First-principles data

Within transition-state theory on rev-vdW-DF2//r²SCAN+rVV10, the reaction O-SiMe2(NMe2)* + N2O → O-SiMe(NMe2)(OMe)* + N2 (oxidant's insertion; following O-H* + SiMe2(NMe2)2 → O-SiMe2(NMe2)* + HNMe2; the grafted Si is bonded to one O of the surface) on α-cristobalite SiO2(101) surface with a single-silanol density of 4.9 nm⁻² (surface supercell of 1.63 nm²) (remark: not checked against measurements) is found to have a log10 of the rate of crossing the barrier in s⁻¹ (from the gas at 1 Torr, per free site, 100 °C) of -27.8, a log10 of the rate of crossing the barrier in s⁻¹ (from the gas at 1 Torr, per free site, 200 °C) of -21.3, a log10 of the rate of crossing the barrier in s⁻¹ (from the gas at 1 Torr, per free site, 300 °C) of -17.1, a log10 of the rate of crossing the barrier in s⁻¹ (from the gas at 1 Torr, per free site, 400 °C) of -14.1, a log10 of the rate constant of crossing the barrier in s⁻¹ (from the adsorbed state, 100 °C) of -20.9 and a log10 of the rate constant of crossing the barrier in s⁻¹ (from the adsorbed state, 200 °C) of -13.9.
Within transition-state theory on r²SCAN+rVV10, the etch step (*Si)(*SiH)SiF2 + HCl(g) → (*SiH)SiClF2 + *SiH (HCl breaking the Si-Si back bond; once the site has reacted with 1 HF) on (110)-oriented silicon in which every top surface atom carries one H atom (in-plane cell area of 1.25 nm²) (remark: this method missed its lab check on barriers) is found to have a log10 of the rate of crossing the barrier in s⁻¹ (from the gas at 1 Torr, per free site, 25 °C) of -23.9, a log10 of the rate of crossing the barrier in s⁻¹ (from the gas at 1 Torr, per free site, 250 °C) of -12.4, a log10 of the rate of crossing the barrier in s⁻¹ (from the gas at 1 Torr, per free site, 600 °C) of -6.2, a log10 of the rate constant of crossing the barrier in s⁻¹ (from the adsorbed state, 25 °C) of -18.2 and a log10 of the rate constant of crossing the barrier in s⁻¹ (from the adsorbed state, 250 °C) of -5.4.
The reaction SiHCl3(g) + H* → SiHCl2* + HCl(g) (exchange with a surface group; the two bonds swap partners) at a surface Ge atom next to Ge on hydrogen-covered silicon (001) 2×1 surface (surface supercell of 2.36 nm²) was studied in transition-state theory on RPBE//r²SCAN+rVV10 (remark: not checked against measurements), where its log10 of the rate of crossing the barrier in s⁻¹ (from the gas at 1 Torr, per free site, 400 °C) equals -16.5, its log10 of the rate of crossing the barrier in s⁻¹ (from the gas at 1 Torr, per free site, 600 °C) equals -12.1, its log10 of the rate of crossing the barrier in s⁻¹ (from the gas at 1 Torr, per free site, 800 °C) equals -9.4 and its log10 of the rate of crossing the barrier in s⁻¹ (from the gas at 1 Torr, per free site, 1000 °C) equals -7.4.